DFT results

## lutetium disilicate(010) surface in P21/c, 5.3 Å film
PBEsol+D3 results
electron affinity: 2.73 eV

## CaLa3Ti4O12 in Pm, neutral vacant oxygen site (site 6 of 8), 40-atom cell
vdW-DF-C09 results
density of states within about 0.4 eV of the Fermi level: 0.403 states/eV per atom

## B4N3P in Amm2, neutral vacant phosphorus site, 64-atom cell
rMS-RPBEl results
calculated widest gap near the Fermi level: 0.334 eV
calculated gap between filled and empty levels: 0.334 eV

## PdNi5Se8 in I-4m2
OFR2 results
density of states within about 0.4 eV of the Fermi level: 0.605 states/eV per atom

## IrPt(001) surface in I41/amd, 7.8 Å film
HSE06 results
remark: doubtful: it includes the strain energy of another functional's geometry
surface energy: 2.71 J/m2

## Sc6IrO12 in R-3, neutral iridium-on-scandium antisite defect, 38-atom cell, from the pure elements
PBEsol results
formation energy: 8.10 eV

## Ta2WC3 in I4/mmm
HSE06 results
remark: doubtful: it includes the strain energy of another functional's geometry
formation energy: -0.39 eV/atom

## Sc5Co4Cu in P4/mmm
r²SCAN results
volume: 15.3 Å³/atom

## Zr3Ni4Bi2Sb2 in Fmm2, vanadium-for-zirconium substitution (site 2 of 2), 1 in 9
r2SCAN+rVV10 results
substitution energy: 2.23 eV

## YCoSi in P4/nmm, Ti substituting for Y, 1 in 8
HSE06 results
substitution energy: 0.86 eV

## SrRh6Ge3Si in P-6m2, antimony-for-silicon substitution, 1 in 6
MS1 results
remark: doubtful: it includes the strain energy of another functional's geometry
substitution energy: 1.38 eV

## BaNiGe(100) surface in Pnma, 8.8 Å film
PBEsol results
surface energy: 0.76 J/m2

## BaGaAlTe4 in P4/nbm, (100) surface, 4.2 Å film
HSE12 results
ionization potential: 5.93 eV

## CoPdNi3(11-20) surface in R3m, 5.1 Å film
r²SCAN results
calculated band gap: 0.00 eV

## Pd3In in Pm-3m, iron-for-indium substitution, 1 in 8
MACE-MPA-0 (machine-learned potential) results
substitution energy: 1.47 eV

## La2NiCuSi4 in Amm2
LDA results
density of states within about 0.4 eV of the Fermi level: 0.314 states/eV per atom